We ran MS1 on Cd<sub>2</sub>CaCs<sub>2</sub>S<sub>4</sub> in C2/m, no. 12 (remark: doubtful: it includes the strain energy of another functional's geometry) and found that its ΔE<sub>f</sub> is -1.25 eV/atom.
We ran r2SCAN+SOC on SnAgFrCl<sub>5</sub>F in P1, no. 1 and found that its ΔE<sub>f</sub> is -1.53 eV/atom.
We ran BLYP on Zn<sub>6</sub>IrBa<sub>2</sub> in P-3m1, no. 164 (remark: doubtful: it includes the strain energy of another functional's geometry) and found that its ΔE<sub>f</sub> is -0.29 eV/atom.
When In<sub>2</sub>ZnPd<sub>2</sub> in P4/mbm, no. 127 is calculated with PET-OMAD-S (machine-learned potential) (remark: doubtful: it relaxed to a cell whose proportions differ from the given one's by over 8%), the ΔE<sub>f</sub> is -0.42 eV/atom.
When ordered AgZnIn<sub>0.5</sub>Ga<sub>0.5</sub>S<sub>3</sub> in P1, no. 1 is calculated with r²SCAN, the ΔE<sub>f</sub> is -0.71 eV/atom.
We ran PET-OMat-S (machine-learned potential) on ordered Hf<sub>0.125</sub>Zr<sub>0.125</sub>Ti<sub>0.75</sub>N in Fmmm, no. 69 and found that its ΔE<sub>f</sub> is -1.76 eV/atom.
We ran r2SCAN+D3(BJ) on a sheet of Pt<sub>3</sub>TeS<sub>4</sub>Se in R3, no. 146 (1 monolayer) and found that its ΔE<sub>f</sub> is -0.36 eV/atom.
We ran LDA on a sheet of Sb3AsS6 in P21/m (1 layer) (remark: doubtful: it includes the strain energy of another functional's geometry) and found that its ΔE<sub>f</sub> is -0.22 eV/atom.
When Al<sub>2</sub>W<sub>3</sub>Ta<sub>3</sub> in R32, no. 155 is calculated with r²SCAN, the ΔE<sub>f</sub> is -0.14 eV/atom.
We ran r²SCAN on TiSiO<sub>4</sub> in P6<sub>3</sub>mc, no. 186 and found that its ΔE<sub>f</sub> is -3.13 eV/atom.
When CoFe<sub>3</sub>Mn<sub>2</sub>Sc<sub>2</sub>C<sub>2</sub> in Fmmm, no. 69 is calculated with HSE06 (remark: doubtful: it includes the strain energy of another functional's geometry), the ΔE<sub>f</sub> is 0.18 eV/atom.
We ran r2SCAN+D3(BJ) on ordered Mg<sub>0.2</sub>Cd<sub>0.2</sub>Hg<sub>0.6</sub>S in R3m, no. 160 and found that its ΔE<sub>f</sub> is -0.67 eV/atom.
When CuLi<sub>4</sub>Ni<sub>7</sub> in Pm, no. 6 is calculated with MACE-MPA-0 (machine-learned potential), the ΔE<sub>f</sub> is 0.00 eV/atom.
We ran PBEsol on ordered Sn<sub>0.5</sub>Ge<sub>2.5</sub>C in Pmm2, no. 25 and found that its ΔE<sub>f</sub> is 0.45 eV/atom.
When Ir<sub>8</sub>RhTi<sub>3</sub> in P2/m, no. 10 is calculated with r²SCAN, the ΔE<sub>f</sub> is -0.77 eV/atom.
We ran optB88-vdW on Al<sub>3</sub>AgAs<sub>2</sub>Se<sub>2</sub> in P-4m2, no. 115 (remark: doubtful: it includes the strain energy of another functional's geometry) and found that its ΔE<sub>f</sub> is -0.59 eV/atom.
We ran PET-OMAD-S (machine-learned potential) on SrIn8 in I4/mmm (remark: doubtful: it relaxed to a cell whose proportions differ from the given one's by over 8%) and found that its ΔE<sub>f</sub> is -0.15 eV/atom.
When Pb<sub>3</sub>Ca<sub>5</sub> in P6<sub>3</sub>/mcm, no. 193 is calculated with HSE06 (remark: doubtful: it includes the strain energy of another functional's geometry), the ΔE<sub>f</sub> is -0.60 eV/atom.
When SrRh5P2 in Immm is calculated with r²SCAN, the ΔE<sub>f</sub> is -0.77 eV/atom.
When Ba2SO5 in C2 is calculated with MACE-MPA-0 (machine-learned potential), the ΔE<sub>f</sub> is -1.77 eV/atom.
When PtV<sub>2</sub>Ta in Ama2, no. 40 is calculated with PBEsol, the ΔE<sub>f</sub> is -0.40 eV/atom.
We ran vdW-DF2 on Ge<sub>9</sub>C in Imm2, no. 44 (remark: doubtful: it includes the strain energy of another functional's geometry) and found that its ΔE<sub>f</sub> is 0.30 eV/atom.
When InSnAu<sub>4</sub>Sb<sub>2</sub>Bi<sub>4</sub> in Pm, no. 6 is calculated with MACE-MPA-0 (machine-learned potential), the ΔE<sub>f</sub> is -0.06 eV/atom.
We ran PBEsol on ZrPtNi3Pd in R3m and found that its ΔE<sub>f</sub> is -0.49 eV/atom.
We ran AM05 on AlFeGe in P4/nmm, no. 129 (remark: doubtful: it includes the strain energy of another functional's geometry) and found that its ΔE<sub>f</sub> is -0.26 eV/atom.
We ran PBEsol on AgSbSe3 in C2/m and found that its ΔE<sub>f</sub> is -0.11 eV/atom.
When V<sub>2</sub>Ni<sub>2</sub>O<sub>7</sub> in C2/c, no. 15 is calculated with r2SCAN+rVV10 (remark: not the ground state), the ΔE<sub>f</sub> is -2.06 eV/atom.
We ran optB88-vdW on MoV<sub>2</sub>Si in P4<sub>2</sub>/mmc, no. 131 (remark: doubtful: it includes the strain energy of another functional's geometry) and found that its ΔE<sub>f</sub> is -0.37 eV/atom.
We ran r²SCAN on a sheet of TiSnSSe3 in Pm (1 layer) (remark: doubtful: it includes the strain energy of another functional's geometry) and found that its ΔE<sub>f</sub> is -0.82 eV/atom.
We ran PBEsol on NbBC in P-6m2 and found that its ΔE<sub>f</sub> is -0.25 eV/atom.
We ran rVV10 on ordered Zr<sub>0.5</sub>Ti<sub>0.5</sub>SeTe in Pm, no. 6 and found that its ΔE<sub>f</sub> is -0.95 eV/atom.
When YLaGeSe in R3m, no. 160 is calculated with PET-MAD-S 1.6 (machine-learned potential), the ΔE<sub>f</sub> is -1.65 eV/atom.